## transition state in the aqueous cleavage of the Ge-Si bond of GeHF2-SiH3 (a cluster model of SiGe) by HF, 3 further explicit waters, etchant at 1 mol/L, direct path with no adduct; at this point: Ge-F forms, Ge-Si breaks and 3 H transfers
B3LYP-D4/C-PCM results
Ge-Si distance (bond to the leaving group): 2.646 Å
magnitude of the imaginary frequency: 1192 cm-1
Ge-F distance (forming bond): 1.878 Å
angle between the forming bond and the bond to the leaving group: 82 degrees

## gas-phase dissociative ionization e⁻ + MgCl(SMe) → MgCl⁺ + SMe + 2 e⁻
CCSD(T)//ωB97X-D3(BJ) results
remark: not checked against measurements
thermochemical threshold energy at 0 K: 10.90 eV

## polar orthorhombic (Pca21) Hf0.5Zr0.5O2 with B on 12.5% of the cation sites and compensating vacancies on 3.12% of the O sites, stress-free, one quasi-random Hf14Zr14B4O62 cell
r²SCAN+rVV10 results
mean Born effective charge of B: 2.42 e
mean Born effective charge of Hf: 5.12 e
mean Born effective charge of Zr: 5.19 e
mean Born effective charge of O: -2.49 e

## an adlayer of NH2 on Si-terminated TiSi(210) (axes b < c < a), 0.97 nm² cell
rev-vdW-DF2 results
remark: not checked against measurements
mean formation energy per adsorbate (1.0 per nm², against NH3(g) and H2(g)): -0.73 eV
mean formation energy per adsorbate (4.1 per nm², against NH3(g) and H2(g)): -0.64 eV
mean formation energy per adsorbate (6.2 per nm², against NH3(g) and H2(g)): -0.52 eV
mean formation energy per adsorbate (8.2 per nm², against NH3(g) and H2(g)): -0.47 eV
mean formation energy per adsorbate (12.3 per nm², against NH3(g) and H2(g)): -0.24 eV
mean formation energy per adsorbate (13.3 per nm², against NH3(g) and H2(g)): -0.18 eV

## CH3CH2CH2* dissociation to CH3CH2CH* and H* on the Mo/N termination of β-Mo2N(001)
rev-vdW-DF2 results
remark: not checked against measurements
reaction energy (each species adsorbed separately): -0.20 eV

## zinc-blende InAs (F-43m), Ge on As's site, charge -1, no free-carrier scattering, 1e20 defects/cm³
PBEsol (partly with r²SCAN force constants) + T-matrix and Boltzmann transport results
remark: the same calculation in r2SCAN missed its lab check on dopants that give free carriers; the defect's scattering is probably a little low; the change in the bonds probably reaches beyond the atoms calculated; the host's gap nearly or wholly closes in this functional
lattice thermal conductivity at 200 K: 29.1 W/(m K)
lattice thermal conductivity at 400 K: 12.9 W/(m K)
lattice thermal conductivity at 600 K: 7.82 W/(m K)

## amorphous HfF4 model, reaction Hf* + 4 F* + 3 SiBr4(g) → Hf vacancy + HfFBr3(g) + 3 SiFBr3(g) at a top Hf atom (originally bonded to 6 F), 1.39 nm² cell
r²SCAN+rVV10 results
remark: this method missed its lab check on which materials etch; one site of one small amorphous model
overall reaction energy per atom removed: 1.91 eV

## NH2 adsorbed on Ru(0001) precovered with 1.3 dmbd per nm², 1.59 nm² cell, dmbd: 2,3-dimethylbutadiene
RPBE//rev-vdW-DF2 results
remark: the same calculation in rev-vdW-DF2 missed its lab check on clean surfaces
formation energy (against NH3(g) and H2(g)): -0.05 eV

## interstitial B at the metastable form of the coincidence interface of RuAl(110) with O-terminated α-quartz SiO2(0001), one solute atom per 1.26 nm², matched at 10:6 surface cells, rotated by 0°, SiO2 strained by 1.1% and -1%
PBEsol results
remark: not checked against measurements; an idealized interface, with no sites tried inside the SiO2; the partner has distorted; the clean interface may be only metastable; the interface was relaxed in a higher electronic state
segregation energy from an interstitial site in bulk RuAl (negative if bound) (most stable site): -1.63 eV

## monoclinic (P21/c) Hf0.5Zr0.5O2 with Al on 12.5% of the cation sites and F on 6.25% of the anion sites, stress-free, one quasi-random Hf14Zr14Al4O60F4 cell
r²SCAN+rVV10 results
monoclinic angle: 97.8 degrees
volume per cation site: 34.24 Å³

## amorphous In-Ga-Zn-O (In:Ga:Zn = 4:1:1), O atom (bonded to 2 In, 1 Ga and 1 Zn at 1.95 to 2.15 Å), defect-free, quenched sample 4
r2SCAN results
remark: such values missed their lab check; a learned potential made the glass
quadrupole coupling C_Q of ¹⁷O: 2.22 MHz
field-gradient asymmetry η: 0.19

## 2,2,6,6-tetramethyl-3,5-heptanedione (enol) adsorbed on bare W(110), coverage 0.67 per nm², intact
rev-vdW-DF2 results
shortest bond from adsorbate O to surface W: 2.01 Å

## amorphous In-Ga-Zn-O (In:Ga:Zn = 2:1:3), In atom (bonded to 7 O; 3.86 Å from the defect) at interstitial H (charge -1; as H on metal; nearest metals Zn at 1.6 Å, Zn at 1.9 Å, Zn at 2.1 Å, Zn at 2.3 Å and Zn at 3.0 Å)
LAK on r²SCAN geometries results
remark: such values missed their lab check, which had only other elements; a learned potential made the glass; usually not the lowest form at this charge
quadrupole coupling C_Q of ¹¹⁵In: 198 MHz

## I loss from SiIN(C(CH3)(NCH3))(CH3)* to give SiN(C(CH3)(NCH3))(CH3)* + I* on the Ru/Si-terminated (110) facet of RuSi (CsCl prototype)
RPBE//rev-vdW-DF2 results
remark: not checked against measurements
reaction energy (each species adsorbed separately): 0.24 eV

## amorphous In-Ga-Zn-O (In:Ga:Zn = 2:3:1), In atom (bonded to 5 O; to 6 O without the defect; 2.67 Å from the defect) at an O vacancy (charge +2; the missing O was bonded to 1 In, 2 Ga and 1 Zn; nearest metals Ga at 1.9 Å, Ga at 2.2 Å, Zn at 2.3 Å, In at 2.7 Å and Ga at 3.0 Å)
HSE06 on r²SCAN geometries results
remark: such values missed their lab check, which had only other elements; a learned potential made the glass
quadrupole coupling C_Q of ¹¹⁵In: -150 MHz

## a free-standing (111) film of 2 cation layers cut from polar orthorhombic (Pca21) Hf0.5Zr0.5O2, polar axis c, Hf and Zr in alternate planes, with 4 × (O replaced by 2 F) on each face per 45 Å² cell
PBEsol on r²SCAN+rVV10 geometries results
remark: not checked against measurements; it may have no barrier to the lower form; only metastable
vacuum level at the polarization's positive face minus that at its negative face: -0.38 eV

## O dangling bond (backed by one Si) near the interface of SiO2 on Si(001), 3.8 Å into the amorphous SiO2 from interface 1, total charge 0, reaction: O-H → bare O + H on a nearby anion
HISS results
remark: one path at one site in one model; a route with other bond changes is lower; not checked against measurements
forward barrier: 2.75 eV
reverse barrier: 0.27 eV

## an O vacancy near the interface of amorphous HfO2 on amorphous InGa3Zn2O8, 5.5 Å into the amorphous HfO2 from interface 2, at a site bonded to 4 Hf
HSE06 results
remark: one site in one model
net spin moment (charge state 0): 0.00 μB
shortest distance across the vacancy, Hf-Hf (charge state 0): 3.16 Å

## Al0.25Ga0.75N(0001)–Al2O3 interface structure, N atom (bonded to 3 Ga at 1.87 to 1.98 Å and 1 Al at 1.94 Å; 3.2 Å from the defect's centre; 6.1 Å into the Al0.25Ga0.75N from the interface at the N face (000-1) of Al0.25Ga0.75N) at an N vacancy (charge +3; 6.1 Å into the Al0.25Ga0.75N from the interface at the N face (000-1) of Al0.25Ga0.75N) in a stack
HSE06 ΔSCF results
remark: atoms' shifts narrowly missed their lab check; one small model of the interface; the glass has partly ordered
core-level N 1s binding-energy shift (relative to the same atom without the defect): 1.38 eV

## Al3Y (#194), Al monovacancy
RPBE + transition-state theory with r²SCAN vibrations results
remark: the same calculation in r2SCAN missed its lab check on diffusion in compounds
log10 of the defect's own diffusion coefficient in cm²/s at 300 °C (in the basal plane): -16.5

## Ta2N (P-31m), W migration by the vacancy mechanism, on Ta's site, paired with a vacancy of Ta
r2SCAN results
Bader charge of W (in the lowest state): 0.34 e
magnetic moment of W (in the lowest state): 0.0 μB
relaxation volume (in the lowest state): -5.7 Å³
shortest W-N distance (in the lowest state): 2.10 Å

## hydroxylated bixbyite Y2O3(111), with 3.1 bridging OH per nm², after adsorbing 1.0 HF per nm², 1.94 nm² cell
HSE06//r²SCAN+rVV10 results
highest occupied level of the slab's upper half (relative to vacuum): -5.88 eV
lowest unoccupied level of the slab's upper half (relative to vacuum): -1.06 eV

## amorphous Ga-Zn-O with Ga:Zn = 1:2, O atom (neighbours Ga at 1.85 Å (which has 4 O), Zn at 2.02 Å (4 O), Zn at 2.03 Å (4 O), Zn at 2.20 Å (4 O); 2.89 Å from the defect) at an O vacancy (charge 0; the missing O was bonded to 2 Ga and 1 Zn; nearest metals Ga at 1.5 Å, Ga at 1.6 Å, Zn at 2.0 Å, Zn at 2.7 Å and Zn at 3.6 Å)
HSE06 ΔSCF on r²SCAN geometries results
remark: not checked against measurements; a learned potential made the glass
core-level O 1s binding-energy shift (relative to its element's mean in the defect-free film): 0.12 eV

## Pd5Pb3 (#15), r2SCAN structure, axes c < b < a
HSE06 + Boltzmann transport with a constant mean free path results
remark: not checked against measurements
transverse orbital magnetoresistance Δρ/ρ (averaged over three axes, with field times mean free path at 100 T nm): 6.3 %
transverse orbital magnetoresistance Δρ/ρ (averaged over three axes, with field times mean free path at 1000 T nm): 130 %
longitudinal orbital magnetoresistance Δρ/ρ (averaged over three axes, with field times mean free path at 100 T nm): 3.5 %
longitudinal orbital magnetoresistance Δρ/ρ (averaged over three axes, with field times mean free path at 1000 T nm): 48 %

## Hf(NEtMe)4 adsorbed on 4H-SiC(0001), with one H on each top Si atom, coverage 0.64 per nm², intact
HSE06-D3//r²SCAN+rVV10 results
remark: not checked against measurements
adsorption energy (negative if bound): -0.82 eV

## layer of H adatoms on the (111) surface of Rh, 1.01 nm² cell
rev-vdW-DF2 results
work function (23.8 per nm²): 5.39 eV
mean Bader charge per adsorbate (23.8 per nm²): -0.12 e

## adsorbed Ru monomer on O-modified Co(0001) (¼ ML O)
RPBE results
remark: functionals disagree on its spin; the added element's arrangement is assumed
distance to the nearest O atom (at the easiest hop's saddle): 1.98 Å
height above the clean surface's outermost atom (at the easiest hop's saddle): 0.67 Å
Bader charge (at the easiest hop's saddle): 0.29 e
magnitude of its Hirshfeld spin moment (at the easiest hop's saddle): 1.78 μB

## OH-terminated amorphous InGaZnO4 (6.9 OH nm⁻²), Cl atom (bonded to In of the surface; accepting an H bond from O) of reacted SiMe3Cl (split into C3H9Si (on O) and Cl (on In)), coverage 0.86 per nm²
PBEsol ΔSCF on r²SCAN+rVV10 geometries results
remark: not checked against measurements; one small patch, and a learned potential made the glass; the surface is metastable, as it has a lower form; other products may be lower
core-level Cl 2p3/2 binding-energy shift (relative to Cl bonded to Si in gaseous SiMe3Cl): -1.78 eV

## pseudomorphic Rh on Re(0001), 1 monolayer
r²SCAN+rVV10 results
work function: 4.45 eV
shortest distance from the first layer to substrate Re: 2.61 Å
Bader charge per atom of the first layer: -0.26 e
magnitude of the top layer's Hirshfeld spin moment per atom: 0.00 μB
top layer's d-band centre relative to the Fermi level: -2.17 eV

## layered hexagonal (held flat) GaN with Zn on 25% of the cation sites and Nb on 12.5% of the cation sites, stress-free, one quasi-random Ga30Zn12Nb6N48 cell
r²SCAN+rVV10 results
effective coordination number of Ga: 3.8
mean bond length of Ga: 1.959 Å
effective coordination number of Nb: 3.9
mean bond length of Nb: 1.982 Å
effective coordination number of Zn: 3.5
mean bond length of Zn: 2.008 Å

## a-SiO2 (4.1 OH/nm²), band of the C-H stretch of CH2 bonded to C and N (the higher in wavenumber of 2 such; one mode per cell) at the reacting site before the step O-H* + O-Hf(NEtMe)3* → (O)2Hf(NEtMe)2* + HNEtMe (earlier: Hf(NEtMe)4 binds at O-H and loses NEtMe as HNEtMe), 1.5 nm² cell
rev-vdW-DF2 results
remark: such values missed their lab check in r2SCAN+rVV10; one small patch, and a learned potential made the glass
harmonic wavenumber: 2921 cm-1

## amorphous In-Ga-Zn-O (In:Ga:Zn = 1:3:6), Zn atom (bonded to 4 O at 1.90 to 2.17 Å), defect-free, quenched sample 1
r²SCAN with semicore states results
remark: such values missed their lab check; a learned potential made the glass
quadrupole coupling C_Q of ⁶⁷Zn: 28.7 MHz